An In atom (neighbours O at 2.02, 2.08, 2.16 and 2.18 Å; H at 1.85 Å; nearest metal In at 3.17 Å; 1.85 Å from the defect) at an O vacancy with one H 3.1 Å away (charge -1; as H on metal; the missing O was bonded to 3 In; the metals nearest to the vacant site are In at 1.5 Å, In at 2.1 Å, In at 2.4 Å, Zn at 2.4 Å and In at 3.6 Å) in amorphous In-Zn oxide (In:Zn = 2:1) was studied in LAK on r2SCAN geometries (remark: such values missed their lab check, which had only other elements; a learned potential made the glass; it may ionize in a larger cell; metals trap two of the electrons, and in HSE06 such forms are almost never as stable as charge +1; includes a lasting rearrangement of the glass), where its C_Q(¹¹⁵In) equals 216 MHz and its ηQ equals 0.71.
Within r2SCAN on HSE06 geometries, the Pd_Hf defect in monoclinic HfO2 (charge +2, spin 1, about C1 symmetry, nucleus: O with 3 Hf at 2.06 to 2.12 Å, 4.68 Å from the atom with the most spin) (remark: in a test radical the isotropic part was over 25% off the all-electron value) is found to have a ¹⁷O Fermi contact term of -9.01 MHz and an anisotropic ¹⁷O hyperfine coupling constant b (A∥ = a + 2b) of -9.25 MHz.
Within B3LYP-D4/C-PCM, the intermediate in the aqueous cleavage of the Si-O bond of Si(OH)3-OSi(NH2)3 (a cluster model of silicon oxynitride) by HF with H3O⁺ (3 further explicit waters, etchant at 1 mol/L, its parts already together, associative path; at this point: adduct) is found to have a Si-O bond distance (bond to the leaving group) of 1.738 Å, a d(Si–F) of the new bond of 1.742 Å and an angle between the newly formed bond and the leaving-group bond of 179 deg.
Within r2SCAN ΔSCF on r2SCAN+rVV10 geometries, a C atom (in a molecule with no bond to the surface; bonded to 3 H and C; one of 6 alike) of intact adsorbed Mo(NtBu)2(NMe2)2 on α-cristobalite SiO2(101) with OSiMe3 and OH coverages of 2.4 and 2.4 nm⁻² (coverage 0.61 × 10¹⁴ cm⁻²) (remark: its lab check passed, but had no case like this; one of several forms of this termination) is found to have a C 1s binding energy (referenced to the vacuum level of the adsorbate-free surface, calibrated to one measured line) of 289.28 eV.
The band of the bend of CH bonded to Al and two C (mixed with the bend of CH bonded to two C; one mode per cell) at the reacting site after the step RuCp2 → Ru(C5H5)* + C5H5* on pristine Al(111) (supercell cross-section 1.1 nm²) was studied in r2SCAN+rVV10 (remark: the product may have lower forms), where its weight of the assigned motion in the band equals 56 %.
interstitial Cl near the a-SiO2/a-InGaZnO4 interface (z = 0.1 Å into a-InGaZnO4 (z = 0 at interface 2), nearest bonded atoms 1 O at q = +1, 1 In and 1 Si at q = -1) was studied in r²SCAN (remark: one site in one model; shallow levels aren't counted), where its thermodynamically stable charge state with EF at the valence band maximum of amorphous InGaZnO4 equals 1 e and its stable charge state at the CBM of amorphous InGaZnO4 equals -1 e.
Within RPBE, Mn diffusion along the Σ13 (431)[-111] symmetric tilt grain boundary in fcc Cu (remark: the same calculation in r2SCAN missed its lab check) is found to have a ΔE_sub of Mn relative to the most stable Mn state there of 0.00 eV, a relative energy of the substitutional Mn–vacancy pair on Cu sites, referenced to the most stable Mn state there of 0.12 eV and a relative energy of the Mn interstitial or interstitialcy, referenced to the most stable Mn state there of 0.20 eV.
The band of the antisymmetric Zr-O stretch of OH bonded to two Zr (2 modes per cell) at the reacting site after the step O-H* + MoO2Cl2 → O-MoO2Cl* + HCl on OH-terminated monoclinic ZrO2(001) (7.5 bridging OH nm⁻²) (supercell cross-section 1.1 nm²) was studied in r2SCAN+rVV10 (remark: not checked against measurements; the product may have lower forms; less sure, as it couples to atoms that were held), where its out-of-plane IR intensity per cell equals 12 km/mol.
Within r²SCAN, an O atom (bonded to 1 In, 1 Ga and 2 Zn; 3.77 Å from the defect) at interstitial H (charge -1; as a hydroxyl; nearest metals Zn at 2.5 Å, In at 2.6 Å, Zn at 2.9 Å, In at 2.9 Å and Zn at 3.4 Å) in amorphous oxide with a metal composition of In:Ga:Zn = 1:1:4 (remark: not checked against measurements; a learned potential made the glass; metals trap two of the electrons, and in HSE06 such forms are almost never as stable as charge +1; includes a lasting rearrangement of the glass; without the cell's charged background, about 0.2 eV higher per unit of positive charge; with the core hole its sign may differ) is found to have an initial-state O 1s core-level binding energy shift relative to the O average in the defect-free film of 0.25 eV and an initial-state O 1s core-level shift (CLS) from the same atom's binding energy in the pristine structure of -0.05 eV.
The O atom (of those within 4 Å) whose 1s level changes most at interstitial H (charge -1) in amorphous In-Ga-Zn oxide (In:Ga:Zn = 10:1:1) was studied in HSE06 ΔSCF on r2SCAN geometries (remark: not checked against measurements; a learned potential made the glass; some sites aren't minima in HSE06; some sites include a lasting rearrangement of the glass; most sites probably have a lower form), where its 1-sigma scatter of the oxygen 1s core-electron binding energy shift (ΔCEBE) across 28 sites equals 0.44 eV.
Within TASK on r2SCAN+rVV10 geometries, oxygen-doped 2H-MoSe2 (P63/mmc) at a doping level of 3.2×10²⁰ atoms/cm³ (1% Se-site substitution) (neutral dopants periodically arranged in the layered bulk, cell fixed to the undoped r2SCAN+rVV10 one, spin-orbit interaction omitted) (remark: not checked against measurements) is found to have an rms electron–defect scattering matrix element of the dopant multiplied by supercell volume Ω, for q = 0.76 Å⁻¹ at 0.00 eV from the conduction band edge of 19 eV Å³.
The Mg_Sb defect in antimonselite (Sb2Se3) (Wyckoff 4c, CN = 6 (Se), d_avg = 2.95 Å) was studied in DD-RSH-CAM, where its shortest Mg–Se separation, defect charge +1 equals 2.58 Å, its magnesium displacement from the lattice site in the +1 charge state equals 0.73 Å, its shortest Mg–Se separation, defect charge -1 equals 2.63 Å and its magnesium displacement from the lattice site in the -1 charge state equals 0.25 Å.
an As dangling bond (backed by two Ga and one Al) with added NH2 near the interface of Al2O3 on As-terminated GaAs(001) (bottom As-terminated (001) GaAs/Al2O3 interface #2, site 1.0 Å into GaAs) was studied in r²SCAN (remark: one site in one model; the passivant also bonds to other atoms; this method missed its lab check), where its N–H separation at charge state 0 equals 1.018 Å, its harmonic N-H stretch frequency at charge 0 equals 3450 cm-1, its anharmonic N–H stretch-mode frequency at charge state 0 equals 3294 cm-1, its harmonic N-D stretch wavenumber at charge state 0 equals 2521 cm-1 and its anharmonic N-D stretch wavenumber at charge state 0 equals 2438 cm-1.
a lone chromium adatom on monolayer MoTe2 was studied in GGA-PBEsol (remark: the same calculation in r2SCAN+rVV10 missed its lab check on metal adatoms; a closer site of lower spin may have been missed), where its adsorption energy relative to the free atom (negative = bound) equals -1.269 eV.
Within RPBE on r2SCAN+rVV10 geometries, one Ga atom on free-standing monolayer 1H-MoTe2 with one Mo vacancy (remark: not checked against measurements; the highest hop lies on one face, not in the crossing; assumes that the spin changes freely; leaving the opening costs more) is found to have a through-plane migration barrier across the sheet from the deepest site of 1.56 eV.
Within PBE0-D3(BJ)//ωB97X-D3(BJ), the reaction WOF4 + CH3CH(CH3)OH → WO(CH3CH(CH3)O)F3 + HF in the gas phase (remark: the same calculation in ωB97M-V missed its lab check on activation energies; the saddle lies below the separated products) is found to have an activation enthalpy at 298 K relative to the separated reactants on the singlet surface of -11.0 kJ/mol.
Within r2SCAN+rVV10, Hf0.5Zr0.5O2 (polar orthorhombic, No. 29) doped with La and Mo on 12.5% and 6.25% of the cation sites respectively (cell relaxed to zero stress, single Hf13Zr13La4Mo2O64 SQS, all units switched together through Pbcm, oxygen penetrating the cation planes) (remark: not checked against measurements) is found to have a barrier height for polarization switching of 155.2 meV per formula unit, an energy of the polarization-reversed state with respect to the starting state, for a fixed dopant arrangement of 3.7 meV per formula unit and a spontaneous polarization Ps (half the switched charge along c) of 74.9 μC cm⁻².
Within transition-state theory with Eckart tunneling on PW6B95-D3(BJ)//ωB97X-D3(BJ), the gas-phase ligand exchange Ti(N(CH3)2)4 + BCl3 → Ti(N(CH3)2)3Cl + BCl2N(CH3)2 (remark: not checked against measurements; in ωB97M-V at 300 °C it's limited by collisions, so only an upper bound; overstated, as the saddle lies below the reactants) is found to have a common logarithm of the high-pressure limiting rate coefficient in cm³ molecule⁻¹ s⁻¹ at 100 °C of -9.6, a common logarithm of the high-pressure limiting rate coefficient in cm³ molecule⁻¹ s⁻¹ at 200 °C of -9.5, a common logarithm of the high-pressure limiting rate coefficient in cm³ molecule⁻¹ s⁻¹ at 300 °C of -9.5 and a common logarithm of the high-pressure limiting rate coefficient in cm³ molecule⁻¹ s⁻¹ at 400 °C of -9.5.
Within r²SCAN, an O vacancy defect near the interface of an amorphous Al2O3 film with a β-Ga2O3(-201) substrate (3.3 Å into β-Ga2O3 from interface 1, site bonded to 3 Ga) (remark: one site in one model; shallow levels aren't counted) is found to have a favored defect charge state with the Fermi level at EV of β-Ga2O3 of 2 e and a stable charge state at EF = CBM of β-Ga2O3 of 0.00 e.
Within CCSD(T)//ωB97X-D3(BJ), the gas-phase ion-pair formation e⁻ + BMe2(CH2Ph) → BMe(CH2Ph)⁺ (rearranged) + CH3⁻ + e⁻ (remark: not checked against measurements) is found to have a thermodynamic energy threshold E_thr at 0 K of 10.07 eV.
thermal ALD of TiN on N/Ti-terminated TiN(100) using Ti(CH3)Cl3, NH3 and H2 in sequence (doses: 10 Pa for 2 s then 100 Pa for 10 s then 100 Pa for 10 s, with 5 s purges) was studied in a mean-field microkinetic model on RPBE//rev-vdW-DF2 (worse than guessing on published processes) (remark: this model missed its lab check; the model lacks some of a nitride's states, so a lack of growth may be false; growth from the precursor alone may be false; the model has no sink for the precursor's carbon, so any that stays limits growth; no growth of TiN; that may be false, as this functional puts deposition too far uphill), where its net growth per cycle (GPC) of N at 100 °C equals 0.00 atoms/nm², its net growth per cycle (GPC) of Ti at 100 °C equals 0.00 atoms/nm², its net growth per cycle (GPC) of N at 400 °C equals 0.079 atoms/nm² and its net growth per cycle (GPC) of Ti at 400 °C equals 0.084 atoms/nm².
An Al atom (bonded to 5 O at 1.83 to 2.03 Å; 1.8 Å from the defect's centre; 1.7 Å into the amorphous Al2O3 from the interface) at an O vacancy (charge +2; 0.1 Å into the amorphous Al2O3 from the interface) in a stack of amorphous ZrO2 film on amorphous Al2O3 was studied in r2SCAN ΔSCF on HSE06 geometries (remark: atoms' shifts narrowly missed their lab check; one small model of the interface; includes a wider rearrangement of the stack; atoms move off their sites; the defect has rebonded away from its first site; the frozen core made Al's shifts 12% off in test molecules), where its aluminum 2p binding energy minus its average over the interior of the amorphous Al2O3 lacking the defect equals 0.74 eV.
The reaction Ge-S + HBr → Ge-Br + H-S of one molecule with one Ge-S bond in GeS2 with an amorphous structure (for one representative 2.21 Å Ge–S bond, attacked Ge coordinated by 4 S, leaving S by 2 Ge, Ge–S–Ge angle 98°) was studied in PBE0-D3(BJ) on r2SCAN+rVV10 geometries (remark: a learned potential made the glass; leaves out any barrier to the bond's final parting), where its calculated transition-state band gap at Γ equals 2.79 eV.
Within RPBE ΔSCF on r2SCAN+rVV10 geometries, a C atom (bonded to N and 3 C) of intact adsorbed tBuNH2 on bare Ir(111) surface (coverage 0.98 × 10¹⁴ cm⁻²) (remark: its lab check passed, but had no case like this) is found to have a C 1s core-level binding energy relative to EF (calibrated against one experimental peak) of 286.13 eV.